{"compound": "otherwise H-terminated Si(110)", "system": "band of the bend of SiH bonded to Ge and two Si (2 modes per cell) at the reacting site after the step Si2H6(g) → Si2H5* + H* (at two bonded surface atoms (bare Ge and bare Ge)), 1.3 nm² cell", "method": "DFT-PBEsol", "remark": "the product may have lower forms", "intensity-weighted band center in the harmonic approximation [cm^-1]": 590}
{"compound": "a-SiO2 surface at a coverage of 4.1 OH/nm²", "system": "band of the bend of OH bonded to Hf and Si (mixed with the Si-O stretch of O bonded to Hf and Si; the higher in wavenumber of 2 such; one mode per cell) at the reacting site before the step O-H* + (O)2HfCl2* → (O)3HfCl* + HCl (earlier: HfCl4 binds at O-H and loses Cl as HCl, then the grafted group loses Cl as HCl to another O-H), 1.5 nm² cell", "method": "r2SCAN+rVV10", "remark": "such values missed their lab check in r2SCAN+rVV10; one small patch, and a learned potential made the glass", "harm. freq. [cm^-1]": 1031}